MoAl5 in P6322
functional: LDA
DOS within ~0.4 eV of E_F: 0.202 states/eV per atom

wurtzite SiC, Ir-on-Si substitution (IrSi), 4.17% Ir substitution
functional: optB88-vdW
total magnetic moment per cell: 0.998 μB
highest spin moment of any atom: 0.359 μB

LiSbF6 in R-3, Zn substituting for Li, 1 in 4
functional: WC
calculated widest band gap in the vicinity of the Fermi level: 3.445 eV
calculated energy of the lowest unoccupied state relative to the highest occupied state: 0.000 eV

InPd2SbBi in C2/m
functional: PET-OMat-S (machine-learned potential)
Debye temperature derived from elastic moduli: 181.7 K

ordered InP0.5As0.25Sb0.25 in I-42m, Si-on-As substitution (SiAs), 1-in-4 replacement
functional: HSE06
calculated widest band gap in the vicinity of the Fermi level: 0.413 eV
calculated energy of the lowest unoccupied state relative to the highest occupied state: 0.000 eV

SbTeCl in P3m1, neutral Te self-interstitial (Te_i), 27-atom host supercell
functional: r²SCAN+D3(BJ)
maximum change in position of a host atom: 1.515 Å

(100) Sn4CoMn surface in I422, d_slab = 12.9 Å
functional: HSE06
remark: doubtful
workfunction: 4.19 eV

(110) FeCa4O5 surface in I4/m, d_slab = 10.4 Å
functional: HSE06
total magnetic moment per atom: 0.40 μ_B/atom

(010) CuCo3Nb2 surface in Ama2, d_slab = 12.3 Å
functional: HSE12s
calculated energy band gap: 0.00 eV

CdCs2SbH in P21/m
functional: PET-OMat-S (machine-learned potential)
G_VRH: 5.70 GPa
Young's modulus (Voigt–Reuss–Hill average): 14.63 GPa
Poisson's ratio (Hill): 0.283
isotropic aggregate V_P: 2.141 km s⁻¹
transverse wave speed c_T in a polycrystalline solid: 1.177 km s⁻¹
Debye temperature derived from elastic moduli: 113.8 K

U2S3OCl4 in R3m
functional: LDA+U
atomic volume: 24.3 Å^3/atom

MnAsS4, Sn-on-As substitution (SnAs) in a sheet, 1-in-6 replacement
functional: r2SCAN
DOS within ~0.4 eV of E_F: 0.165 states/eV per atom
spin polarisation in the vicinity of the Fermi level: -2.49 %
total magnetic moment per cell: 13.93 μB
highest spin moment of any atom: 2.874 μB